GeSi3 in P3m1, -1.5% biaxial strain in the (0001) plane by PBE -> relative change in the (0001) interplanar spacing 0.487 %
In2CTe in R3m, +1% biaxial strain in the (0001) plane by PBE -> relative change in the (0001) interplanar spacing -0.497 %
TiNbRu4Al2 in R-3m, -0.5% biaxial strain in the (0001) plane by r2SCAN -> relative change in the (0001) interplanar spacing 0.435 %
WMoS4 in P-6m2, -1% biaxial strain in the (0001) plane by PBE+D3(BJ) -> relative change in the (0001) interplanar spacing 0.341 %
CaPt2Al9 in P6/mmm, -1% biaxial strain in the (0001) plane by PBE -> relative change in the (0001) interplanar spacing 0.933 %
InGaAl2P4 in P3m1, -1.5% biaxial strain in the (0001) plane by PBEsol -> relative change in the (0001) interplanar spacing 0.761 %
MnFe2 in P-3m1, -2% biaxial strain in the (0001) plane by PBEsol -> relative change in the (0001) interplanar spacing 1.258 %
Ga3AlO6 in R3, +1.6% biaxial strain in the (0001) plane by r2SCAN -> relative change in the (0001) interplanar spacing -1.057 %
TiSe in P63/mmc, -1.2% biaxial strain in the (0001) plane by PBEsol -> relative change in the (0001) interplanar spacing 0.865 %
VPtSSe3 in P3m1, -1.6% biaxial strain in the (0001) plane by PBE+D3(BJ) -> relative change in the (0001) interplanar spacing 2.194 %
K5AgS3 in P-62m, +3% biaxial strain in the (0001) plane by PBEsol -> relative change in the (0001) interplanar spacing 0.020 %
CaCu5-type ThNi5, +0.75% biaxial strain in the (0001) plane by PBEsol -> relative change in the (0001) interplanar spacing -0.551 %
lonsdaleite germanium, +3.6% biaxial strain in the (0001) plane by PBEsol -> relative change in the (0001) interplanar spacing -1.039 %
In3GaSe3S in P3m1, +0.75% biaxial strain in the (0001) plane by PBE+D3(BJ) -> relative change in the (0001) interplanar spacing -0.483 %
WMoS2Se2 in P-6m2, -4.5% biaxial strain in the (0001) plane by PBE+D3(BJ) -> relative change in the (0001) interplanar spacing 1.705 %
Cu3Fe3SSe5 in P3m1, +2% biaxial strain in the (0001) plane by rev-vdW-DF2 -> relative change in the (0001) interplanar spacing -1.729 %